Simulation summary

compound, space group, system, method, density of states N(E) averaged over approximately EF ± 0.4 eV [states/eV per atom]
rhombohedral C1 N4 Y5, R-3m, "V(Y)^0 defect (site 2 of 3), cell size N_atoms = 30", DFT-PBEsol, 0.380